First-principles data

1. rhombohedral MnCo2NiAl4 (space group R-3m): r²SCAN highest magnetic moment on any atom 3.31 μB, spontaneous magnetization 0.64 T, magnitude of the spin polarization at the Fermi level 28 %, energy gain of the FM state over the most stable alternative spin configuration 28 meV per magnetic atom